DFT results

dielectric-dependent range-separated hybrid r2SCAN run on Sn adatom on freestanding monolayer 1T-SnS2 (remark: depends on the cell's size; such values missed their lab check) finished: transition level ε(+/0) measured from the VBM = 2.23 eV, transition level ε(+/0) measured down from the CBM = 1.35 eV, position of the +1/0 defect transition level relative to E_vac = -5.79 eV
DD-r2SCAN run on c-boron nitride, interstitial F, lowest-energy structure on the migration pathway (remark: depends on the cell's size; not checked against measurements) finished: minimum principal component of the elastic dipole tensor, charge state +1, Fermi level at the valence band maximum (positive for expansion) = 9.3 eV, middle of the three eigenvalues of the elastic dipole P, charge state q = +1, Fermi level pinned at the VBM, P > 0 for expansion = 12.2 eV, maximum eigenvalue of the elastic dipole tensor Pij for q = +1 and EF = E_VBM (positive = expansive) = 57.2 eV